hydrogen-passivated silicon (001) 2×1 surface at −3.0% strain parallel to the surface, reaction Si3H8(g) + H* → SiH3* + Si2H6(g) (exchange with a surface group; the molecule's Si atom gives one of its own H atoms to the leaving group, and takes the surface's) at a surface Si atom, in-plane supercell area 2.22 nm² by ωB97M-V//r²SCAN+rVV10 with a CCSD(T) cluster correction (remark: not checked against measurements; a higher saddle may lie on the way; a lower path may exist) -> activation barrier (from the adsorbed state) 2.09 eV, transition-state energy (relative to the separated reactants) 1.56 eV, reverse barrier (from the adsorbed products) 2.23 eV, overall barrier (largest rise from any state to a later one, desorption included) 2.09 eV
amorphous SiO2 surface with a coverage of 4.1 OH/nm², etch step (*O)SiF3 + CF4(g) → *OCF3 + SiF4(g) (CF4 breaking the last Si-O back bond; once the site has reacted with 2 HF), at the Si atom initially coordinated to three F at 1.56, 1.57 and 1.57 Å and one O at 1.60 Å, breaking the 1.60 Å bond, 1.45 nm² supercell by r²SCAN+rVV10 (remark: this method missed its lab check on barriers; one patch of a glass that a learned potential made; one site of one small amorphous model; the surface is metastable, as it has a lower form) -> activation barrier (from the adsorbed state) 2.78 eV, transition-state energy (relative to the separated reactants) 2.47 eV, reverse barrier (from the adsorbed products) 2.69 eV, overall barrier (largest rise from any state to a later one, desorption included) 2.78 eV